Task: estimate the r2SCAN result for ZnBaSi3 in I-4m2.
Answer: density of states N(E) averaged over approximately E_F ± 0.2 eV 0.331 states/eV per atom, Drude ħω_p (rms average over x, y and z) 4.784 eV, ab-plane unscreened plasma frequency 5.768 eV, intraband plasma frequency ω_p (E ∥ c) 1.456 eV, mean ρ_0 × λ over crystal directions 17.31 10⁻¹⁶ Ω m² and in-plane ρλ product 12.21 10⁻¹⁶ Ω m²

Task: estimate the LDA result for Hf2CdC in R3m.
Answer: density of states N(E) averaged over approximately E_F ± 0.2 eV 0.589 states/eV per atom and mean Fermi speed 3.320 10⁵ m/s

Q: What does r2SCAN+SOC give for AuNb4 in Fmmm?
A: The density of states N(E) averaged over approximately E_F ± 0.2 eV is 0.874 states/eV per atom.

Task: estimate the r2SCAN result for WPt2Cu in P4/mmm (-1.5% biaxial strain in the (100) plane).
Answer: density of states N(E) averaged over approximately E_F ± 0.2 eV 0.420 states/eV per atom, mean Fermi speed 5.750 10⁵ m/s, total energy per atom referenced to zero strain 9.081 meV/atom and average of the two in-plane principal stresses (tension taken as positive) -6.979 GPa